{"compound": "otherwise clean Si(001)-2×1", "system": "reaction CH3* + H* → CH4(g) (recombinative desorption) at facing atoms of two dimer rows (Ge-CH3 and Ge-H), 2.36 nm² cell", "method": "r2SCAN+rVV10", "remark": "a bare dimer is flat rather than buckled in some state", "zero-point correction to the activation barrier [eV]": -0.08}
{"compound": "β-Si3N4(0001) with 6.0 NH2 and 6.0 NH per nm²", "system": "reaction N-SiH2(NHtBu)* + H → N-SiH2* + tBuNH2 (ligand's removal by a hydrogen atom; following N-H* + SiH2(NHtBu)2 → N-SiH2(NHtBu)* + tBuNH2; the grafted Si is bonded to one NH of the surface), 1.50 nm² cell", "method": "HSE06-D3(BJ)//r2SCAN+rVV10 with a ωB97M-V cluster correction", "remark": "not checked against measurements; the saddle covers only part of the step", "activation barrier (from the adsorbed state) [eV]": 0.52, "transition-state energy (relative to the separated reactants) [eV]": 0.57, "reverse barrier (from the adsorbed products) [eV]": 0.19}
{"compound": "non-crystalline In–Ga–Zn oxide with [In]:[Ga]:[Zn] = 2:1:1", "system": "In atom (bonded to 5 O; 3.98 Å from the defect) at an O vacancy holding one H (charge -1; as H on metal; the missing O was bonded to 1 In, 2 Ga and 1 Zn; nearest metals Ga at 1.6 Å, Ga at 1.6 Å, Zn at 2.1 Å, In at 2.1 Å and In at 3.7 Å)", "method": "LAK on r2SCAN geometries", "remark": "such values missed their lab check, which had only other elements; a learned potential made the glass; it may ionize in a larger cell; metals trap two of the electrons, and in HSE06 such forms are almost never as stable as charge +1", "quadrupole coupling C_Q of ¹¹⁵In [MHz]": 220}
{"compound": "α-AlF3(01-12) with a single AlF3 ad-unit", "system": "ligand transfer F* + In(CH3)3 → CH3* + InF(CH3)2, which hands CH3 to the added Al atom (originally bonded to 5 F), 1.92 nm² cell", "method": "r2SCAN+rVV10", "remark": "the saddle covers only part of the step", "Bader charge of the reacting Al atom at the transition state [e]": 2.63, "Bader charge of the reacting F atom at the transition state [e]": -0.87, "Bader charge of the reacting In atom at the transition state [e]": 1.32, "Bader charge of the reacting C atom at the transition state [e]": -0.55}
{"compound": "Pca2_1 Hf0.5Zr0.5O2(111) ferroelectric capacitor with Rh(111) electrodes under short-circuit boundary conditions", "system": "6 cation planes thick, ordered alloy, fcc Rh strained to fit the film, abrupt single-domain model, polarization counted from cubic fluorite, with 1/2 H added for each outermost cation at its top interface, polarized toward the top interface, planes counted from the interface that the polarization points away from", "method": "r2SCAN+rVV10", "remark": "not checked against measurements", "mean cation Bader charge in cation plane 1 [e]": 2.59, "mean cation Bader charge in cation plane 2 [e]": 2.67, "mean cation Bader charge in cation plane 3 [e]": 2.67, "mean cation Bader charge in cation plane 4 [e]": 2.67, "mean cation Bader charge in cation plane 5 [e]": 2.67, "mean cation Bader charge in cation plane 6 [e]": 2.55}
{"compound": "wurtzite ZnO", "space_group": "P6_3mc, hexagonal", "system": "Cu at the Zn position next to Na at the Zn position, charge 0, spin 1, about Cs symmetry, nucleus: Cu with 4 O at 1.84 to 1.93 Å, part of the defect and with the most spin", "method": "HSE06", "remark": "transition-metal guests' couplings missed their lab check; much of the isotropic part may be the PAW potential's error; the orbital term is left out, and may be large", "principal ⁶³Cu hyperfine value (smallest in size) [MHz]": -205, "principal ⁶³Cu hyperfine value (middle in size) [MHz]": -269, "principal ⁶³Cu hyperfine value (largest in size) [MHz]": -351, "core-polarization part of the isotropic ⁶³Cu hyperfine coupling [MHz]": -148}
{"compound": "β-Ga2O3", "system": "Ca at the Ga position next to a Ga-site vacancy, on the Ga site with 4 O neighbours at a mean 1.84 Å and the Ga site with 6 O neighbours at a mean 2.00 Å, net spin 0 μB at charge -2 and 1 μB at charge -3, in a metastable form at charge -2", "method": "DD-r2SCAN", "remark": "one charge is never the lowest (negative U); may be a broken-symmetry spin state; the pair isn't bound at some charges; an unsure charge correction; such values missed their lab check", "emission width at 0 K (electron capture at charge -2) [eV]": 0.61}
{"compound": "Ni2Al3", "space_group": "P-3m1, trigonal", "system": "Ta at the Ni position, rich limits set by the pure elements or spontaneous vacancies, ignoring other compounds", "method": "PBEsol on r2SCAN geometries", "remark": "not checked against measurements; may not be converged with the cell's size", "solution energy (Ni-rich, Ta from bulk Ta) [eV]": 4.03, "solution energy (Al-rich, Ta from bulk Ta) [eV]": 2.47}
{"compound": "reaction CH* → C* + H* on Si-terminated tetragonal WSi2(112) precovered with 12.1 O per nm²", "system": "1.24 nm² cell", "method": "r2SCAN+rVV10//rev-vdW-DF2", "remark": "not checked against measurements; the surface itself rearranges; the layer rearranges into a higher form than its reference, and a lower one may exist; may include a further rebuilding of the surface", "reaction energy (each species adsorbed separately) [eV]": 0.47}
{"compound": "non-crystalline In–Ga–Zn oxide with [In]:[Ga]:[Zn] = 5:1:3", "system": "Ga atom (bonded to 4 O at 1.86 to 1.90 Å), defect-free, quenched sample 6", "method": "HSE06 on r2SCAN geometries", "remark": "such values missed their lab check; a learned potential made the glass", "quadrupole coupling C_Q of ⁷¹Ga [MHz]": 19.3}
{"compound": "amorphous In-Ga-Zn oxide (In:Ga:Zn = 10:1:1)", "system": "O atom (bonded to 4 In; 2.98 Å from the defect) at an O vacancy with one H 2.3 Å away (charge -1; as H on metal; the missing O was bonded to 3 In; the metals nearest to the vacant site are In at 1.5 Å, In at 1.9 Å, In at 2.3 Å, In at 3.1 Å and In at 3.5 Å)", "method": "r2SCAN", "remark": "such values missed their lab check; a learned potential made the glass; it may ionize in a larger cell; metals trap two of the electrons, and in HSE06 such forms are almost never as stable as charge +1", "quadrupole coupling C_Q of ¹⁷O [MHz]": -0.95, "field-gradient asymmetry η": 0.38}
{"compound": "F-containing a-Al2O3 with 7.2 HF/nm² adsorbed (rearranged structure)", "system": "1.11 nm² cell", "method": "HSE06//r2SCAN+rVV10", "remark": "a rebuilt layer, which a real surface needn't reach; one patch of a glass that a learned potential made", "lowest unoccupied level of the slab's upper half (relative to vacuum) [eV]": -2.33}